Computed values

β-Ga$_{2}$O$_{3}$, Si substituting for Ga paired with Zn substituting for Ga, net charge 0, gallium site of coordination number 4, defect symmetry C1 / PBEsol at r2SCAN's lattice / mean separation of the defect's silicon atom from 4 neighbouring oxygen atoms 1.659 Å